DFT results

compound; theory; remark; energy of substitutional N relative to the lowest-energy N configuration there [eV]; excess energy of N on an interstitial site over the most favorable N configuration there [eV]
N diffusion along the fcc Cu Σ3[1-10](111) STGB; r²SCAN; this method missed its lab check; 0.85; 0.00